In<sub>8</sub>Bi<sub>7</sub>PrO<sub>24</sub> [#1] by r²SCANh → volume 13.9 Å³/atom